Compound & Symmetry & Method & Heat of formation [eV per atom] & experimental value \\
\hline
YZr4N5 & I4/m & r²SCAN & -1.9 & - \\
ordered NiGe0.125Si0.875 & #2 & r²SCAN & -0.4 & - \\
V2IrC & P63/mmc & r²SCAN & -0.6 & - \\
ordered Ga0.75Al0.25Sb & #215 & HSE06 & -0.3 & - \\
kesterite-type copper zinc silicon sulfide & - & r2SCANh & -0.7 & - \\
YZn2SbO6 & #146 & r²SCAN & -2.1 & - \\
VF2 (vanadium(II) fluoride) & #136 & r2SCAN+rVV10 & -3.1 & - \\
PtSn4 & #68 & r²SCAN & -0.2 & - \\
AgCdGaTe3 & Cc & r2SCAN+rVV10 & -0.4 & - \\
Sc2SnTe & #166 & r²SCAN & -1.0 & - \\
DySc2Bi & Cmcm & r²SCAN & -0.6 & - \\
BaNb2O6 (barium metaniobate) & #51 & r²SCAN & -3.1 & - \\
SnGe2O6 & #15 & HSE06 & -1.6 & - \\
Sc2PdGe & #11 & r²SCAN & -0.9 & - \\
Hg3BeS4 & I-42m & HSE06 & -0.5 & - \\
Zn2InPN4 & #31 & r²SCAN & -0.5 & - \\
wurtzite CdS & P63mc & r²SCAN & -0.8 & formation enthalpy -0.748 eV/atom (α, wurtzite, 298 K) \\
orthorhombic perovskite barium titanium oxide & - & r²SCAN & -3.4 & BaTiO3 (α): formation enthalpy -1651.8 kJ/mol (298 K) \\
NbSiSb & #129 & r²SCAN & -0.5 & - \\
Er2Mn2C3 & #12 & r²SCAN & -0.4 & - \\
Sc2SiS & #141 & r2SCAN+rVV10 & -1.5 & - \\
TaRhP & #62 & r²SCAN & -0.9 & - \\
RhPdSn & #62 & r²SCAN & -0.5 & - \\
Li4TaO5 & #12 & r2SCAN+rVV10 & -2.4 & - \\